Crystal, Space group, Case, Functional, E_strained − E_unstrained [meV per atom], Direction-averaged in-plane stress σip (positive for tension) [GPa]
SnGe₃Si₁₂, Cm, "+2.4% (100) biaxial strain, out-of-plane dimension fixed", PET-MAD-S 1.6 (machine-learned potential), 13.94, 4.141
ZnHgSeTe, Pmm2, (100) in-plane biaxial strain of +1%, DFT (PBE), 1.393, 0.773